First-principles data

Compound  Symmetry  Case  Method  Remark  Result
reaction Mo((CH3)3CN)2(N(CH3)2)2(g) → Mo(s) + (CH3)3CNH2(g) + CH3C(CH2)CH3(g) + 2 CH3NCH2(g) + 1/2 H2(g) + 1/2 N2(g)  -  -  rev-vdW-DF2  this method missed its lab check, putting depositions too far uphill  reaction energy without zero-point or thermal corrections 2.43 eV; ΔG_rxn (200 °C, each gas at 1 bar) -0.84 eV; ΔG_rxn (300 °C, each gas at 1 bar) -1.45 eV; ΔG_rxn (400 °C, each gas at 1 bar) -2.06 eV
diamond cubic Si  Fd-3m  N on Si's site next to interstitial H, in its lowest form at each charge  DD-r2SCAN  -  lowest principal elastic dipole moment at charge 0 (positive sign: defect expands the lattice) -16.5 eV; middle principal value of the elastic dipole tensor P_ij at q = 0 (positive = expands the crystal) -16.5 eV; largest eigenvalue of the defect force-dipole tensor at charge 0 (positive when the defect expands the lattice) 7.8 eV
otherwise H-covered Si(001) with a (2×1) reconstruction  -  reaction SiHCl3(g) → SiHCl2* + Cl* (dissociative adsorption; SiHCl2 goes to the Ge atom and Cl to the Si atom) at the two atoms of one dimer (bare Si and bare Ge), 2.36 nm² surface cell  transition-state theory on HSE06-D3(BJ)//r2SCAN+rVV10  r2SCAN+rVV10 missed its lab check on barriers  base-10 logarithm of the rate constant (s⁻¹) at 800 °C, with the adsorbed state as the initial state 10.7; base-10 logarithm of the rate constant (s⁻¹) at 1000 °C, with the adsorbed state as the initial state 10.8
single As-for-Ni substitution in the outermost atomic layer of the Ni-terminated (100) facet of δ-Ni2Si  -  shortest axis b, longest axis c  BEEF-vdW on rescaled rev-vdW-DF2 geometries  the same calculation in rev-vdW-DF2 missed its lab check on pure metals; the clean slab may be magnetic; metastable, as the impurity lies lower away from the site  As_Ni defect formation energy with chemical potentials from gas-phase AsH3 minus 3/2 H2 for As and the ferromagnetic elemental solid for Ni -0.95 eV
aqueous conversion of [Ge(C2H4NO2)(OH)3(H2O)] (distorted octahedral, singlet, ligand bound by 1 amine N and 1 carboxyl O) to [Ge(C2H4NO2)(OH)3] (trigonal bipyramidal, singlet, ligand bound by 1 amine N and 1 carboxyl O)  -  balanced by liquid water; ligand, in any protonation state: glycinate  LC-ωPBE-D3(BJ)/SMD//B3LYP-D4 with no outer waters  not checked against measurements  ΔG°(25 °C) -17.7 kJ mol⁻¹
Ru_Ni at the Σ3 (111)[1-10] STGB in CsCl-type NiAl  -  0.57 nm² per solute atom  DFT (PBEsol)  not checked against measurements  solute binding energy at the most stable site relative to a substitutional site in bulk NiAl, negative if bound -0.16 eV
one Mg atom on free-standing monolayer h-BN with a 21.8° tilt boundary of pentagons and heptagons, with N-N bonds  -  -  rev-vdW-DF2 on r2SCAN+rVV10 geometries  not checked against measurements; the highest hop lies on one face, not in the crossing  permeation barrier through the sheet from the upper side, relative to the adsorption site where the atom lands 1.83 eV; crossing barrier from the lower face to the upper face, with the landed adatom as initial state 1.78 eV
gaseous NbH2  -  name: niobium dihydride  r2SCAN-D4//ωB97X-D3(BJ)  not checked against measurements  adiabatic ionisation potential (AIP) for forming the rearranged cation 7.18 eV; VEA 1.04 eV; electron affinity E(optimized neutral) − E(optimized anion) 1.11 eV; vertical detachment energy of the anion 1.17 eV
low-density non-crystalline InGaZnO4 (mass density 5.53 g/cm³)  -  O atom (bonded to 3 Ga at 1.82 to 2.10 Å), quenched sample no. 1, free of defects  r2SCAN with semicore states  such values missed their lab check; a learned potential made the glass  ¹⁷O quadrupolar coupling constant C_Q 5.26 MHz
the gas-phase silylation Zn(C2H5)2 + SiH4 → Zn(C2H5)(SiH3) + C2H6  -  -  PBE0-D3(BJ)//ωB97X-D3(BJ)  not checked against measurements  activation enthalpy at 298 K relative to the separated reactants on the singlet surface 145.6 kJ mol⁻¹
loss of OH from HfCl2(OH)2 to give HfCl2(OH) in the gas phase  -  -  r2SCAN-D4//ωB97X-D3(BJ)  not checked against measurements  bond cleavage energy at 0 K 5.62 eV
CH3NH2(ads) → CH3NH(ads) + H(ads) on HfSi(210) (Si termination, b < c < a setting)  -  -  r2SCAN+rVV10//rev-vdW-DF2  the same calculation in rev-vdW-DF2 missed its lab check  activation energy from the adsorbed reactant 1.22 eV; transition-state energy relative to the gas-phase reactant -0.39 eV
Al2Cu  I4/mcm, no. 140  C trapped at a vacancy of Al, C coordinated by 4 Al  r2SCAN meta-GGA  not checked against measurements  vacancy trapping energy of interstitial carbon neglecting zero-point energy (positive when trapping is favorable) 0.25 eV; E_bind(C_i–vacancy) incl. ZPE (attraction positive) 0.25 eV
non-crystalline SiO2 with 4.1 surface OH groups per square nanometer  -  reaction O-[C3H9Si]* + Si2Cl6 → O-Si(SiCl3)Cl2* + [C3H9Si]Cl at a full inhibitor layer of (dimethylamino)trimethylsilane (bound by SiMe3(NMe2) + H* → SiC3H9* + C2H7N; 2.8 per nm²), 1.45 nm² supercell  optB88-vdW//r2SCAN+rVV10  not checked against measurements; one patch of a glass that a learned potential made; the slab has a lower form  final-state energy with products adsorbed, relative to reactants at infinite separation -0.40 eV; ΔE_rxn (separated reactants → separated products) 0.05 eV
AlH(acac)* on Ru(0001)  -  acac: acetylacetonate  rev-vdW-DF2  -  net adsorbate charge (Bader partitioning of the electron density) 0.75 e; change in work function due to adsorption of one adsorbate per 1.02 nm² -1.79 eV; maximum harmonic vibrational wavenumber of the adsorbate 3121 1/cm
fluorinated m-HfO2(-111) with 18.3 F/nm²  -  etch step *HfF5 + *O + HF(g) + HF(g) → *HfF5-F + *O-H + HF(g) (HF splitting its H-F bond over HfF5 and O, with a second HF as the proton's relay), 1.31 nm² surface cell  HSE06-D3(BJ)//r2SCAN+rVV10  not checked against measurements; the surface is metastable, as it has a lower form  ΔE_co-ads of the two molecules prior to reaction (negative means binding) -1.39 eV